DFT results

1. Pb3TeO4I2 (space group Amm2): r2SCAN+rVV10 (remark: doubtful) hole effective mass m_h* harmonically averaged over directions 1.151 m₀
2. SrH2S2 (space group P-3m1), freestanding sheet, 1 layer: DFT-LDA hole effective mass m_h* harmonically averaged over directions 0.800 m₀
3. K2AuI2Br3 (space group P1): r2SCAN meta-GGA (remark: doubtful) hole effective mass m_h* harmonically averaged over directions 0.300 m₀
4. In2Al2Ga2Te5Se (space group Cm): r2SCAN+D3(BJ) hole effective mass m_h* harmonically averaged over directions 0.431 m₀, energy relative to the composition-weighted average of In2Ga4Te5Se and In2Al4Te5Se in their Cm forms 0.534 meV per atom
5. Ga5ScN6 (space group C2/m): DFT (PBEsol) hole effective mass m_h* harmonically averaged over directions 0.602 m₀
6. ordered ZnS0.2Se0.4Te0.4 (space group I-4m2): r2SCAN+D4 hole effective mass m_h* harmonically averaged over directions 0.301 m₀
7. AtBr2Cl (space group Cmc21): SCAN+rVV10 hole effective mass m_h* harmonically averaged over directions 1.298 m₀, energy relative to the composition-weighted average of AtCl3 and AtBr3 in their Cmc21 forms -7.882 meV per atom
8. SnZnSSe (space group P3m1), freestanding sheet, 3 layers: GLLB-SC hole effective mass m_h* harmonically averaged over directions 2.365 m₀
9. Cs2GeCl5I (space group I4mm): AM05 hole effective mass m_h* harmonically averaged over directions 1.113 m₀
10. Mg2HgSe2Te (space group Cmc21): r2SCAN meta-GGA hole effective mass m_h* harmonically averaged over directions 0.433 m₀, G_VRH 15.21 GPa, Young's modulus (Voigt–Reuss–Hill average) 41.05 GPa, polycrystalline Poisson's ratio ν (Hill average) 0.349, longitudinal acoustic velocity (polycrystalline average) 3.610 km s⁻¹, isotropic aggregate V_S 1.737 km s⁻¹
11. ordered In0.6Al0.4As0.6Sb0.4 (space group Imm2): r2SCAN+D3(BJ)-ATM hole effective mass m_h* harmonically averaged over directions 0.133 m₀
12. ordered CuSbSe0.5S0.5Te (space group P2/m): r2SCAN+D3(BJ) (remark: doubtful) hole effective mass m_h* harmonically averaged over directions 0.515 m₀